Simulation summary

1. Ca2Cu9Au (Immm, No. 71), temperature: 300: PET-MAD, anharmonic (SCPH), on a structure that the potential relaxed and DFT didn't lowest static phonon frequency in the supercell at room temperature (SCPH, machine-learned potential) 46 cm⁻¹, static ω of the softest cell-doubling phonon (T = 300 K, SCPH, ML potential) 54 cm⁻¹, anharmonicity score σ^A with quantum zero-point fluctuations at room temperature from SCPH using an MLIP 0.24, F_vib(300 K, SCPH, MLIP) -28.2 meV/atom, dynamical stabilization temperature (SCPH, machine-learned potential) 0.0 K, σ^A (300 K, SCPH, MLIP, no zero-point motion) 0.24